Crystal; Symmetry; Case; Functional; Remark; Result
reaction Ru(cymene)(chd)* → Ru(cymene)* + chd* on Ru(10-15) precovered with 5.9 O per nm²; -; 1.69 nm² cell, chd: 1,3-cyclohexadiene, cymene: p-cymene; r2SCAN+rVV10//rev-vdW-DF2; "the same calculation in rev-vdW-DF2 missed its lab check on clean surfaces' barriers; the layer rearranges into a higher form than its reference, and a lower one may exist; an adsorbate's ring lies on the surface, and has nearly left its metal; an adsorbed state may be short-lived; it may split as it lands; the barrier may be far too high, as the path may not begin at the reactant's lowest pose; the search may have missed a lower arrangement of the layer"; activation energy from the adsorbed reactant 0.72 eV
the reaction RhF6* + H* → RhF5* + HF* on Rh(111) precovered with 9.9 H per nm²; -; 1.01 nm² cell; harmonic transition-state theory on rev-vdW-DF2; "this method missed its lab check on clean surfaces' barriers; the barrier may be too low, as DFT didn't follow the whole path; DFT didn't follow the whole path; may be too fast, as any rise to the separated fragments isn't counted"; "log10(kf/s⁻¹) at 200 °C, per site at unit coverages 5.1; log10(kf/s⁻¹) at 300 °C, per site at unit coverages 6.6; log10(kf/s⁻¹) at 400 °C, per site at unit coverages 7.6"
layered hexagonal (held flat) AlN with Si on 6.25% of the cation sites and compensating vacancies on 2.08% of the cation sites; -; clamped to the wurtzite phase's (0001) plane at -2% biaxial strain, one quasi-random Al44Si3N48 cell; r2SCAN; not checked against measurements; "a 3.036 Å; c-axis lattice constant 4.608 Å"
La,Sc-codoped polar orthorhombic (Pca2_1) ZrO2 with La on 6.25% and Sc on 6.25% of the cation sites and compensating vacancies on 3.12% of the O sites; -; stress-free, one quasi-random Zr28La2Sc2O62 cell, uniform polarization reversal with oxygen crossing the cation planes, through Pbcm; HSE06 on r2SCAN+rVV10 geometries; "not checked against measurements; a more distorted form of the stress-free polar phase is lower"; ferroelectric switching barrier 152.4 meV per formula unit
amorphous HfO2 with 6.7 OH per nm²; -; "band of the symmetric Mo-O stretch of O bonded to Hf and Mo (mixed with the bend of OH bonded to two Hf; 2 modes per cell) at the reacting site after the step O-H* + MoO2Cl2 → O-MoO2Cl* + HCl, 1.2 nm² cell"; r2SCAN+rVV10; "such values missed their lab check in r2SCAN+rVV10; one small patch, and a learned potential made the glass; the product may have lower forms"; "lowest harmonic frequency in the band 848 cm-1; max. harmonic freq. in the band 861 cm-1; harmonic frequency ω seen with the IR field perpendicular to the surface plane 860 cm-1; harmonic wavenumber for an electric field parallel to the surface 855 cm-1"
a-In-Ga-O (cation ratio In:Ga = 2:1); -; "O atom (bonded to 2 In and 1 Ga; to 2 In and 2 Ga without the defect; 2.03 Å from the defect) at an O vacancy (charge 0; the missing O was bonded to 3 In and 1 Ga; nearest metals In at 2.0 Å, In at 2.1 Å, In at 2.1 Å, Ga at 2.3 Å and Ga at 4.0 Å)"; r2SCAN; "such values missed their lab check; a learned potential made the glass; it may ionize in a larger cell"; "¹⁷O C_Q 5.32 MHz; electric field gradient asymmetry parameter 0.49"
SiI3OC(CH3)(CHC(CH3)(O)) adsorbed on Ni/Si-terminated NiSi(010) (axes b < a < c); -; -; optB88-vdW//rev-vdW-DF2; "the same calculation in rev-vdW-DF2 missed its lab check; a lower, chelated state may have been missed"; "adsorption energy ΔE_ads (exothermic negative) -2.86 eV; formation energy with gas-phase CH4, H2O, SiH4, HI and H2 molecules as reference -0.17 eV"
Si-O bond breaking by OH⁻(aq) in SiO2 modeled as a Si(OSiH3)F2-OSiH3 cluster; -; 6 further explicit waters, etchant at 1 mol/L, associative path; LC-ωPBE-D3(BJ)/SMD//B3LYP-D4; "this method missed its lab check; in ωB97M-V/SMD it lies below a neighboring minimum, so is no barrier from that side"; G(TS5, Si–O cleavage) − G(separated reactants) at 25 °C 6.2 kJ/mol
ZnInGaO4; R3m, No. 160; point defect Ce(In), ordered model, charge +1, no free-carrier scattering, 1e20 defects/cm³; HSE06 (partly with r2SCAN force constants) + T-matrix and Boltzmann transport; "the same calculation in r2SCAN missed its lab check on dopants that give free carriers; the defect's scattering is probably a little low; the real, disordered material conducts heat much less well"; "avg. phonon-defect relaxation rate 1/τ_def (f = 0.5 THz) 0.0099 ns⁻¹; avg. phonon-defect relaxation rate 1/τ_def (f = 1 THz) 0.15 ns⁻¹; avg. phonon-defect relaxation rate 1/τ_def (f = 1.5 THz) 0.87 ns⁻¹; avg. phonon-defect relaxation rate 1/τ_def (f = 2 THz) 4.5 ns⁻¹; avg. phonon-defect relaxation rate 1/τ_def (f = 3 THz) 44 ns⁻¹; avg. phonon-defect relaxation rate 1/τ_def (f = 4 THz) 51 ns⁻¹"
gaseous Al2(CH2SiMe3)4(OSiMe3)2 (CH2SiMe3 has SMILES C[Si](C)(C)[CH2-]); -; from the crystal with space group P-1, 2 formula units per primitive cell, hypothetical packing copied from the In analogue; rev-vdW-DF2; -; "dipole moment 0.32 D; d_avg(Al–O) 1.877 Å; d_avg(Al–C) 1.972 Å"
zinc-blende GaAs; F-43m; interstitial Au, in its lowest form at each charge; HSE06; -; "hydrostatic strain-induced shift in formation energy for charge state q = +1 at ΔV/V = -1.5%, with EF at the valence band maximum 156 meV; hydrostatic strain-induced shift in formation energy for charge state q = +1 at ΔV/V = +1.5%, with EF at the valence band maximum -149 meV; change in defect formation energy at -2% biaxial strain in the (001) plane, most favorable orientation, charge state +1, Fermi level at the VBM 324 meV; change in defect formation energy at +2% biaxial strain in the (001) plane, most favorable orientation, charge state +1, Fermi level at the VBM -88 meV; strain-induced shift in formation energy for the lowest-energy defect orientation, uniaxial stress along [110], -1% strain, q = +1, EF = E_VBM 108 meV; strain-induced shift in formation energy for the lowest-energy defect orientation, uniaxial stress along [110], +1% strain, q = +1, EF = E_VBM -31 meV"
H:Si(111) surface; -; "reaction GeH3SiH3(g) + H* → SiH3* + GeH4(g) (exchange with a surface group; the molecule's Si atom gives one of its own H atoms to the leaving group, and takes the surface's) at a surface Si atom, 1.15 nm² cell"; HSE06-D3(BJ)//r2SCAN+rVV10; its k-points omit Γ, so the gap may be too wide; "theoretical thin-slab band gap with surface states for the starting surface 1.68 eV; E_HOMO (slab, vs. vacuum, before reaction) -5.24 eV; lowest unoccupied orbital energy of the unreacted slab on the vacuum scale -3.56 eV; theoretical thin-slab band gap including surface states at the transition state 1.68 eV; theoretical HOMO–LUMO gap of the thin slab after reaction (including surface states, any gaseous by-product removed) 1.68 eV; energy of the slab's highest occupied state with respect to vacuum after reaction and desorption of any gaseous byproduct -5.23 eV"
Ni at the coincidence interface of Ru(0001) with N-terminated WC-type TaN(0001); -; one solute atom per 1.01 nm², matched at 16:13 surface cells, rotated by 13.9°, TaN strained by 2.2% and 2.2%; RPBE; "the same calculation in r2SCAN missed its lab check; an idealized interface, with no sites tried inside the TaN; the fracture surfaces are metastable"; Rice-Wang change in work of separation per solute atom, solute on the Ru fracture surface (negative if embrittling) 0.11 eV
polar o-phase (Pca21) HfO2 (111) film with 6 layers of metal ions and vacuum on both sides; -; polar axis c, 1×2 cell, with 2 × (OH⁻ added on the positive face and H⁺ added on the negative face), doped with 2 Al for Hf and 1 O vacancy per 90 Å² cell, dopants in the outermost cation layer at the polarization's positive face; PBEsol on r2SCAN+rVV10 geometries; "not checked against measurements; includes a lasting rearrangement of the host; sensitive to the arrangement of H"; dopant-induced shift in the vacuum-level step ΔE_vac (P+ surface minus P− surface) 0.19 eV
a-InGaZnO (In:Ga:Zn = 2:1:1); -; "O atom (bonded to 1 In, 1 Ga and 2 Zn; 3.04 Å from the defect) at an O vacancy holding one H (charge -1; as H on metal; the missing O was bonded to 1 Ga and 2 Zn; nearest metals Zn at 1.6 Å, Ga at 1.6 Å, Zn at 2.6 Å, Zn at 2.7 Å and Zn at 3.4 Å)"; r2SCAN; "such values missed their lab check; a learned potential made the glass; it may ionize in a larger cell; metals trap two of the electrons, and in HSE06 such forms are almost never as stable as charge +1"; "¹⁷O C_Q 2.13 MHz; electric field gradient asymmetry parameter 0.41"
amorphous In-Ga-Zn oxide (In:Ga:Zn = 3:2:1); -; O atom (bonded to 3 In and 1 Ga at 1.95 to 2.56 Å), defect-free, quenched sample 5; r2SCAN; "such values missed their lab check; a learned potential made the glass"; "¹⁷O C_Q -2.04 MHz; electric field gradient asymmetry parameter 0.89"